Calculated properties

When LuAlO3 (Pnma) is measured, the refractive index is 1.94 (298 K, Ce-activated).
Q: What does r²SCAN give for orthorhombic LuAlO3 [Imma]?
A: The min. optical phonon freq. at Γ (imag. as negative) is 84.88 cm^-1, the average high-frequency dielectric constant is 3.900 and the n_avg (long-wavelength limit, mean over directions) is 1.975.

Q: What does HSE give for trigonal ZrHfNbN3 [P3m1] (-2.25% biaxial strain parallel to (0001))?
A: The min. optical phonon freq. at Γ (imag. as negative) is 126.5 cm^-1.

Q: What does MACE-MPA-0 (machine-learned potential) give for tetragonal CaLaNi [I4mm]?
A: The min. optical phonon freq. at Γ (imag. as negative) is 57.06 cm^-1.

Task: estimate the GGA-PBEsol result for monoclinic Nb2H [C2/m].
Answer: min. optical phonon freq. at Γ (imag. as negative) -328.5 cm^-1

Task: estimate the GGA-PBEsol result for Sc4ZrTiIn6 [I4/mmm].
Answer: min. optical phonon freq. at Γ (imag. as negative) 71.44 cm^-1

Task: estimate the HSE result for Ag2SbAlS4 [I-4].
Answer: min. optical phonon freq. at Γ (imag. as negative) 18.55 cm^-1

Task: estimate the r²SCAN result for rhombohedral ScBiSbInO6 [R3] (pressure: 4 GPa).
Answer: min. optical phonon freq. at Γ (imag. as negative) 88.72 cm^-1, average high-frequency dielectric constant 5.097, n_avg (long-wavelength limit, mean over directions) 2.258 and birefringence n∥ − n⊥ relative to the optic axis -0.103

Task: estimate the GGA-PBEsol result for hexagonal Sc2AsTe [P6_3/mmc] (-3% equibiaxial strain in (0001), other strain components zero).
Answer: min. optical phonon freq. at Γ (imag. as negative) 89.16 cm^-1

Q: What does MACE-MPA-0 (machine-learned potential) give for trigonal SrCaAu2Ga2 [P-3m1]?
A: The min. optical phonon freq. at Γ (imag. as negative) is 48.44 cm^-1.

Task: estimate the GGA-PBEsol result for tetragonal AuPd2Zn [I4/mmm].
Answer: min. optical phonon freq. at Γ (imag. as negative) 134.6 cm^-1

Task: estimate the GGA-PBEsol result for W2P [I4/mcm].
Answer: min. optical phonon freq. at Γ (imag. as negative) 101.3 cm^-1

Task: estimate the GGA-PBEsol result for monoclinic Pd2InF8 [C2/m] ([010] axis strained uniaxially by -0.5%).
Answer: min. optical phonon freq. at Γ (imag. as negative) 57.23 cm^-1

Task: estimate the GGA-PBEsol result for InGaN2 [Pmc21].
Answer: min. optical phonon freq. at Γ (imag. as negative) 88.41 cm^-1, average κL at 300 K 70.55 W/mK and average lattice thermal conductivity of the isotopically pure crystal at 300 K 74.25 W/mK

Task: estimate the GGA-PBEsol result for orthorhombic WSnO4 (+1.5% biaxial strain parallel to (100)).
Answer: min. optical phonon freq. at Γ (imag. as negative) 21.20 cm^-1

Q: What does r²SCAN give for orthorhombic ordered Cd0.25Hg0.75Te [Amm2] (sheared by +5.4% between the [001] and [100] axes)?
A: The min. optical phonon freq. at Γ (imag. as negative) is 16.30 cm^-1.

Q: What does vdW-DF give for tetragonal Au2HgGeTe4 [I-42m]?
A: The min. optical phonon freq. at Γ (imag. as negative) is 13.41 cm^-1.